DFT results

crystal & symmetry & theory & result \\
\hline
orthorhombic Ag$_{6}$MgY$_{5}$ & Immm, No. 71 & r²SCAN & permittivity at 633 nm (ε1) -4.0; permittivity at 633 nm (ε2) 6.0 \\
tetragonal Ga$_{9}$In$_{2}$Sn & P4/mmm, No. 123 & r²SCAN & absorption of a small sphere in water (400 to 700 nm) 2.6 μm²/μm³; absorption of a small sphere in water (700 to 1350 nm) 0.87 μm²/μm³ \\
monoclinic Cs$_{2}$F$_{10}$ORu$_{2}$ & P2/c, No. 13 & r²SCAN & formation energy -2.33 eV per atom \\
tetragonal AgAu$_{2}$In$_{2}$ & P4/mbm, No. 127 & r²SCAN & permittivity at 633 nm (ε1) -25; permittivity at 633 nm (ε2) 16 \\
tetragonal Cu$_{2}$DyO$_{2}$Se$_{2}$Tb & P4mm, No. 99 & r²SCAN & nearest neighbours (Dy–O) 2.23 Å; nearest neighbours (Tb–O) 2.25 Å; nearest neighbours (Cu–Se) 2.50 Å \\
tetragonal Ca$_{2}$Ga$_{3}$GePt$_{4}$ & P$\bar{4}$m2, No. 115 & r²SCAN & states at the Fermi level per eV per atom of its element (Ca 3d) 0.41; states at the Fermi level per eV per atom of its element (Pt 5d) 0.26; states at the Fermi level per eV per atom of its element (Ga 4s) 0.068; states at the Fermi level per eV per atom of its element (Ga 4p) 0.45; states at the Fermi level per eV per atom of its element (Ge 4s) 0.045; states at the Fermi level per eV per atom of its element (Ge 4p) 0.59 \\
monoclinic FeS$_{4}$Zr$_{2}$ & Cm, No. 8 & r2SCAN shifted to the HSE06 gap & refractive index at 589 nm (at 12° from b) 2.40; refractive index at 589 nm (at 50° from c) 2.74; refractive index at 589 nm (at 22° from a) 3.03 \\
Ba4Se3S & Pmmm & r2SCAN+rVV10 & electron density of states mass 0.98 m_e; effective density of conduction states at 300 K 2.4e+19 per cm³; distance to the next conduction band 0.00 eV; hole mass 0.85 m_e; hole density of states mass 2.1 m_e; effective density of valence states at 300 K 7.8e+19 per cm³ \\
monoclinic Li$_{3}$Nb$_{2}$O$_{6}$V & C2/m, No. 12 & r2SCAN+U & magnetic moment 0.00 μB per atom \\
CaTaO2N & Pmc21 & r²SCAN & hydrostatic bulk modulus 168 GPa \\
monoclinic C$_{12}$H$_{6}$N$_{4}$O$_{2}$Zn & Pc, No. 7 & r2SCAN+rVV10 & electron mass (at 3° from c) 2.8 m_e; electron mass (along b) 7.6 m_e; electron mass (at 3° from the normal to the bc plane) 23 m_e \\
orthorhombic F$_{3}$O$_{4}$SSb & P2$_{1}$2$_{1}$2$_{1}$, No. 19 & r2SCAN+rVV10 & mean Bader basin volume (Sb) 8.5 Å³; mean Bader basin volume (S) 3.6 Å³; mean Bader basin volume (O) 14.8 Å³; mean Bader basin volume (F) 15.6 Å³ \\
monoclinic Ag$_{3}$MgSe$_{6}$Y$_{2}$ & C2/m, No. 12 & r²SCAN & unscreened plasma energy of free electrons 2.12 eV; least unscreened plasma energy over polarisations 0.88 eV; lowest plasmon 15.51 eV; sunlight absorbed by an opaque piece 74 %; daylight through a 10 nm film 83 %; width of hyperbolic range 0.35 eV \\
monoclinic Cl$_{6}$CuMoRb & C2, No. 5 & r2SCAN+U+rVV10 & formation energy -1.31 eV per atom \\
orthorhombic CdLi$_{2}$O$_{4}$Si & Pnma, No. 62 & r²SCAN & formation energy -2.39 eV per atom \\
hexagonal AlGaSr & P$\bar{6}$m2, No. 187 & r²SCAN & formation energy -0.46 eV per atom \\